DFT (r2SCAN) predicts that trigonal MoVC [P31m, #157] has a heat of formation of -0.4 eV/atom.
HSE06+D3 predicts that NaLiIn2Te4 [I-4] has a magnetic moment of 0.0 Bohr magnetons per atom.
DFT (r2SCAN) predicts that tetragonal AlPd₂Mg₂ [I4/mmm, #139] has a shear elastic modulus of 38 GPa and an E of 98 GPa.
hybrid DFT (HSE06) gives tetragonal Ag₄Nd₃LaCl₁₆ [P4̄, #81] (remark: 4f levels left out) a computed bandgap of 4.8 eV.
hybrid DFT (HSE06) gives monoclinic Cu₂SiSe₂S [Cc, #9] a V/N of 20 A^3/atom.
DFT (r2SCAN) gives the (11-22) surface of Co2NbAl [P63/mmc] a surface energy σ of 2.7 J/m^2.
hybrid DFT (HSE06) gives orthorhombic Al₂HgLi₂S₅ [C222₁, #20] a computed bandgap of 3.3 eV.
G0W0 with spin-orbit coupling gives tetragonal Be₂₀PoS₁₉ [I4̄, #82] a computed bandgap of 3.8 eV.
DFT (r2SCAN) gives trigonal NiMoP₈ [P3̄1c, #163] a computed bandgap of 0.0 eV.
DFT (r2SCAN) gives tetragonal Al₃VZr₂(111) [P4/mmm, #123] a surface energy σ of 1.8 J/m^2.
DFT (r2SCAN) gives cubic ZrSr₂SiO₆ [Fm3̄m, #225] a V/N of 12 A^3/atom.
a learned potential, on slabs that it relaxed and DFT didn't gives hexagonal Co₂Lu₂I [P6₃/mmc, #194] (face: (0 0 1)) a Wulff-averaged surface energy from slabs optimized by a machine learning interatomic potential without DFT relaxation of 0.79 J/m^2, an area fraction of the dominant facet family in the Wulff shape (MLIP-relaxed slabs, no DFT relaxation) of 57 %, a Wulff shape flatness (MLIP-relaxed slabs, no DFT relaxation) of 2.89, a Wulff shape elongation (MLIP-relaxed slabs, no DFT relaxation) of 1, a Wulff shape sphericity (MLIP-relaxed slabs, no DFT relaxation) of 0.78 and an A({001})/A_total in the Wulff construction (slabs relaxed by MLIP only, not DFT) of 57 %.